ordered In0.4Ga0.6P0.4Sb0.6 [Cm], neutral gallium on the indium site (next to 2 P and 2 Sb), 30-atom cell, from the pure elements by LDA (remark: doubtful: it includes the strain energy of another functional's geometry) → formation energy 0.04 eV
NaTi2O4 [Fd-3m], neutral sodium vacancy, 28-atom cell, from the pure elements by LDA (remark: doubtful: it includes the strain energy of another functional's geometry) → formation energy 2.26 eV
SrAu10Zn2 [P-1], neutral zinc on the gold site (14-fold site), 26-atom cell, from the pure elements by HSE06 (remark: doubtful: it includes the strain energy of another functional's geometry) → formation energy -0.08 eV
MgLaCuZn [F-43m], neutral magnesium vacancy, 32-atom cell, from the pure elements by r2SCAN (remark: doubtful) → formation energy 1.69 eV